Simulation summary

| Compound | Case | Theory | Remark | Change in E_ads with respect to the pristine surface (positive = less strongly bound) [eV] |
|---|---|---|---|---|
| atomic H adsorbed on Al-terminated θ-CuAl2(001) precovered with 2.2 dmap per nm² | 1.83 nm² cell, dmap: 1-dimethylamino-2-propoxide | optB88-vdW//rev-vdW-DF2 | the same calculation in rev-vdW-DF2 missed its lab check on clean surfaces; the surface itself rearranges; the clean surface's cell may differ in width | -0.23 |
| NH2/Mo(321) with 1.2 preadsorbed C6H5C2H5 per nm² | 1.67 nm² cell, PhEt: ethylbenzene | RPBE//rev-vdW-DF2 | the same calculation in rev-vdW-DF2 missed its lab check on clean surfaces; the clean surface's cell may differ in width | 0.04 |
| Co(CO)3(NO) adsorbed on the CH3-precovered Si-terminated CoSi2(111) surface (5.4 CH3/nm²) | periodic surface cell of 1.12 square nanometres | RPBE//rev-vdW-DF2 | the same calculation in rev-vdW-DF2 missed its lab check on clean surfaces; the surface itself rearranges; it binds differently on the clean surface | 0.47 |
| Ta(CH3)3Cl2 adsorbed on the C2H5-precovered Al-terminated Al3Ta(110) surface (5.0 C2H5/nm²) | periodic surface cell of 1.4 square nanometres | RPBE//rev-vdW-DF2 | the same calculation in rev-vdW-DF2 missed its lab check on clean surfaces; it binds differently on the clean surface | 0.07 |
| Ru(cyclo[CH2CHCHCHCHCH]) adsorbed on Ru(10-15) precovered with 13.3 O per nm² | 1.35 nm² cell | rev-vdW-DF2 | this method missed its lab check on clean surfaces; an adsorbate's ring lies on the surface, and has nearly left its metal; the search may have missed a lower arrangement of the layer; it binds differently on the clean surface | 1.77 |
| TiCl4 adsorbed on Al-terminated γ-TiAl(110) precovered with 6.6 C2H5 per nm² | periodic surface cell of 1.37 square nanometres | RPBE//rev-vdW-DF2 | the same calculation in rev-vdW-DF2 missed its lab check on clean surfaces; the surface itself rearranges; may include the slab's own magnetism; the program warned about an electronic state; an adsorbed state may be short-lived; may include a further rebuilding of the surface; it binds differently on the clean surface | 1.45 |
| adsorbed Si2H6 on NiSi(111) (mixed Ni/Si termination, Cl precoverage 6.9 nm⁻²) | periodic surface cell of 1.16 square nanometres | r2SCAN+rVV10//rev-vdW-DF2 | the same calculation in rev-vdW-DF2 missed its lab check on clean surfaces; an adsorbed state may be short-lived; it binds differently on the clean surface | 0.07 |
| NbI5 adsorbed on the Si-terminated NbSi2(10-12) surface pre-covered by 7.8 Cl nm⁻² | periodic surface cell of 1.53 square nanometres | r2SCAN+rVV10//rev-vdW-DF2 | the same calculation in rev-vdW-DF2 missed its lab check on clean surfaces; the surface itself rearranges; the layer rearranges into a lower form than its reference; an adsorbed state may be short-lived; it may split as it lands; the layer has a lower arrangement that the search missed; it binds differently on the clean surface | 2.96 |
| atomic Si adsorbed on Ni-terminated δ-Ni2Si(100) (axes b < a < c) precovered with 13.4 Si per nm² | 1.05 nm² cell | rev-vdW-DF2 | this method missed its lab check on clean surfaces; the surface itself rearranges | 0.48 |
| Ru(CO)4 adsorbed on Ru/Si-terminated CsCl-type RuSi(110) precovered with 5.1 Cl per nm² | periodic surface cell of 0.97 square nanometres | RPBE//rev-vdW-DF2 | the same calculation in rev-vdW-DF2 missed its lab check on clean surfaces; the layer rearranges into a higher form than its reference, and a lower one may exist; it may split as it lands | 0.65 |
| SiH3Cl adsorbed on Si-terminated tetragonal MoSi2(112) precovered with 3.6 (Cp) per nm² | periodic surface cell of 1.65 square nanometres | rev-vdW-DF2 | this method missed its lab check on clean surfaces; the search may have missed a lower arrangement of the layer; the clean surface's cell may differ in width | 0.05 |
| W(CH3)6 adsorbed on Si-terminated tetragonal WSi2(112) precovered with 14.5 Si per nm² | 1.24 nm² cell | optB88-vdW//rev-vdW-DF2 | the same calculation in rev-vdW-DF2 missed its lab check on clean surfaces; an adsorbed state may be short-lived; the search may have missed a lower arrangement of the layer; it binds differently on the clean surface | -0.06 |
| TiBr4 adsorbed on the N(CH3)2-precovered, Si-terminated C54-TiSi2(111) surface (3.7 N(CH3)2/nm²) | periodic surface cell of 1.36 square nanometres | optB88-vdW//rev-vdW-DF2 | the same calculation in rev-vdW-DF2 missed its lab check on clean surfaces; an adsorbed state may be short-lived; it binds differently on the clean surface | 0.07 |
| AlH(CH3) adsorbed at 2.5 acac nm⁻² precoverage on the Al-terminated RuAl(100) surface | 1.61 nm² cell, acac: acetylacetonate | optB88-vdW//rev-vdW-DF2 | the same calculation in rev-vdW-DF2 missed its lab check on clean surfaces; the clean surface's cell may differ in width | -0.98 |
| adsorbed O atom on Rh(211) in the presence of preadsorbed ethylcyclopentadienyl (1.7 nm⁻²) | periodic surface cell of 1.78 square nanometres | r2SCAN+rVV10//rev-vdW-DF2 | the same calculation in rev-vdW-DF2 missed its lab check on clean surfaces; the slab's lower magnetic state isn't used; the clean surface's cell may differ in width | -0.15 |
| SiH2I2 adsorbed on Si-terminated MnP-type RhSi(011) (axes b < a < c) precovered with 4.4 CH2CHCH2 per nm² | 1.58 nm² cell | r2SCAN+rVV10//rev-vdW-DF2 | the same calculation in rev-vdW-DF2 missed its lab check on clean surfaces; an adsorbed state may be short-lived; it may split as it lands; it binds differently on the clean surface | 0.32 |
| SiH3CH3 adsorbed on the Si-terminated Mo3Si(110) surface pre-covered by 11.1 C nm⁻² | periodic surface cell of 1.35 square nanometres | RPBE//rev-vdW-DF2 | the same calculation in rev-vdW-DF2 missed its lab check on clean surfaces; the surface itself rearranges; the layer rearranges into a lower form than its reference; an adsorbed state may be short-lived; it may split as it lands; the layer has a lower arrangement that the search missed; may include a further rebuilding of the surface; it binds differently on the clean surface | 0.90 |
| SiH2I2 adsorbed on the Si-terminated TaSi2(10-12) surface pre-covered by 7.9 Br nm⁻² | periodic surface cell of 1.53 square nanometres | optB88-vdW//rev-vdW-DF2 | the same calculation in rev-vdW-DF2 missed its lab check on clean surfaces; the surface itself rearranges; an adsorbed state may be short-lived; it may split as it lands; the layer has a lower arrangement that the search missed; may include a further rebuilding of the surface; it binds differently on the clean surface | 0.56 |
| SiH3N(CH3)2 adsorbed on Si-terminated IrSi(011) (b < a < c) precovered with 5.1 F nm⁻² | periodic surface cell of 1.57 square nanometres | RPBE//rev-vdW-DF2 | the same calculation in rev-vdW-DF2 missed its lab check on clean surfaces; it may split as it lands; a pose with a barely broken bond is lower; an adsorbed state may be short-lived | 0.14 |
| Ir(C2H4)2(acac) adsorbed on Ir(111) precovered with 5.0 C2H5 per nm² | 1.61 nm² cell, acac: acetylacetonate | RPBE//rev-vdW-DF2 | the same calculation in rev-vdW-DF2 missed its lab check on clean surfaces; it may split as it lands; it binds differently on the clean surface | 0.14 |
| Si3H8 adsorbed on Co/Si-terminated CoSi(100) precovered with 1.9 (EtCp) per nm² | 1.56 nm² cell | RPBE//rev-vdW-DF2 | the same calculation in rev-vdW-DF2 missed its lab check on clean surfaces; it may split as it lands; an adsorbate has partly split; an adsorbed state may be short-lived; the clean surface's cell may differ in width | 0.85 |
| CH3C(C)NC adsorbed on Al/Co-terminated CoAl(110) precovered with 3.3 AlCl per nm² | 0.91 nm² cell | rev-vdW-DF2 | this method missed its lab check on clean surfaces; the program warned about an electronic state | -0.15 |
| Ni(CH2CHCH2)Cp adsorbed on Si-terminated NiSi2(111) precovered with 7.8 Cl per nm² | periodic surface cell of 1.15 square nanometres | r2SCAN+rVV10//rev-vdW-DF2 | the same calculation in rev-vdW-DF2 missed its lab check on clean surfaces; it binds differently on the clean surface | 1.21 |